## H at the symmetric tilt GB in hcp Ru with boundary plane (10-13) and tilt axis [1-210], interstitial, 4.5 solute atoms per nm²
PBEsol + Landauer transport results
remark: the same calculation in r2SCAN missed its lab check on pure metals' clean boundaries; may not be converged
solute-induced increase in specific grain boundary resistance: 0.026 fΩ m²
specific resistance (resistance × area): 0.347 fΩ m²
mean electron reflectivity: 37.7 %
ballistic Landauer conductance per unit area: 1.088 ×10¹⁵ S/m²

## Ta substituting for Al at the Σ3 (112)[1-10] symmetric tilt grain boundary in CsCl-type NiAl, 1.24 solute atoms per nm²
PBEsol + Landauer transport results
remark: the same calculation in r2SCAN missed its lab check on pure metals' clean boundaries; may not be converged
solute-induced increase in specific grain boundary resistance: 0.194 fΩ m²
specific resistance (resistance × area): 0.475 fΩ m²
mean electron reflectivity: 33.3 %
ballistic Landauer conductance per unit area: 0.7009 ×10¹⁵ S/m²

## Si segregated at the fcc Rh Σ5 (310)[001] symmetric tilt GB, substituting for Rh, 4.38 solute atoms per nm²
LAK + Landauer transport results
remark: the same calculation in r2SCAN missed its lab check on pure metals' clean boundaries; may not be converged
solute-induced increase in specific grain boundary resistance: 0.11 fΩ m²
specific resistance (resistance × area): 0.613 fΩ m²
mean electron reflectivity: 59.3 %
ballistic Landauer conductance per unit area: 0.9684 ×10¹⁵ S/m²

## Cu-decorated Σ9 (114)[1-10] symmetric tilt grain boundary in bcc Mo, substituting for Mo, 4.75 solute atoms per nm²
LAK + Landauer transport results
remark: the same calculation in r2SCAN missed its lab check on pure metals' clean boundaries; may not be converged
solute-induced increase in specific grain boundary resistance: 0.139 fΩ m²
specific resistance (resistance × area): 1.10 fΩ m²
mean electron reflectivity: 56.5 %
ballistic Landauer conductance per unit area: 0.5150 ×10¹⁵ S/m²

## O at the symmetric Σ11 (332)[1-10] tilt GB in face-centered cubic Cu, interstitial, 3.34 solute atoms per nm²
LAK + Landauer transport results
remark: the same calculation in r2SCAN missed its lab check on pure metals' clean boundaries; may not be converged
solute-induced increase in specific grain boundary resistance: 0.293 fΩ m²
specific resistance (resistance × area): 0.480 fΩ m²
mean electron reflectivity: 35.0 %
ballistic Landauer conductance per unit area: 0.7291 ×10¹⁵ S/m²

## Cl substituting for Al at the Σ9 (221)[1-10] symmetric tilt grain boundary in CsCl-type RuAl, 1.25 solute atoms per nm²
LAK + Landauer transport results
remark: the same calculation in r2SCAN missed its lab check on pure metals' clean boundaries; may not be converged
solute-induced increase in specific grain boundary resistance: 0.33 fΩ m²
specific resistance (resistance × area): 1.23 fΩ m²
mean electron reflectivity: 62.9 %
ballistic Landauer conductance per unit area: 0.5106 ×10¹⁵ S/m²

## H segregated to the Σ75 (3 -4 0)/(2 -11 10) asymmetric grain boundary (52.2°) in fcc Ir, lowest arrangement found, 3.61 solute atoms per nm²
PBEsol + Landauer transport results
remark: the same calculation in r2SCAN missed its lab check on pure metals' clean boundaries
solute-induced increase in specific grain boundary resistance: 0.002 fΩ m²
specific resistance (resistance × area): 0.575 fΩ m²
mean electron reflectivity seen from the (3 -4 0) grain: 54.4 %
mean electron reflectivity seen from the (2 -11 10) grain: 53.7 %
ballistic Landauer conductance per unit area: 0.9399 ×10¹⁵ S/m²

## Cl_Si substitutional defect at the (110) twin boundary of MnP-type NiSi, 2.94 solute atoms per nm²
PBEsol + Landauer transport results
remark: the same calculation in r2SCAN missed its lab check on pure metals' clean boundaries
solute-induced increase in specific grain boundary resistance: 0.67 fΩ m²
specific resistance (resistance × area): 1.82 fΩ m²
mean electron reflectivity: 52.8 %
ballistic Landauer conductance per unit area: 0.2907 ×10¹⁵ S/m²